DFT results

Within r2SCAN, defect chalcopyrite ZnGa2Se4 in I-4 is found to have a D_calc of 5.10 g/cm^3 and a cohesive energy of 3.24 eV atom⁻¹. Experimentally, ZnGa2Se4 (I-4) has a density of 5.21 g/cm³ (defect chalcopyrite, structure assignment uncertain).

Within r2SCAN, Mg2Au3Ga(10-13) surface in P-3m1 is found to have a surface energy σ of 0.82 J m-2.